Calculated properties

PET-OMat-S (machine-learned potential) gives Al3 In1 P3 Sb1 (No. 156) (remark: without LO-TO splitting) a top zone-centre optical mode of 421 1/cm.
MACE-MPA-0 (machine-learned potential) predicts that Zn5S2Se2Te (R3m) (-1.5% biaxial strain in the (10-10) plane) has a wavenumber of the lowest-lying optical phonon at the Brillouin zone centre (negative if imaginary) of 30.34 1/cm.
PET-OMat-S (machine-learned potential) predicts that Ge1 Si2 Zr2 (No. 15) has a ΔH_f of -0.6 eV/atom.
DFT (PBEsol) gives Au4 Bi1 Ge4 Sb3 (No. 156) a volume of 22 Å^3/atom.